CCSD(T)//ωB97X-D3(BJ) predicts that the gas-phase proton-transfer reaction SiBr3OH + H2O → SiBr2(OH)2 + HBr has a reaction enthalpy at 298 K of -29.3 kJ/mol.